Simulation summary

Formula & Space group & Functional & ρ_calc [g/cm3] & Nearest-neighbor distance averaged over all atoms [angstrom] & a-axis length [angstrom] & Cell length c [angstrom] & Average nearest-neighbor distance at the 6-coordinate Sn site [angstrom] \\
\hline
Ba3ZrSn2O9 & No. 123 & DFT-PBEsol & 6.878 & 2.236 & 4.153 & 12.38 & 2.068 \\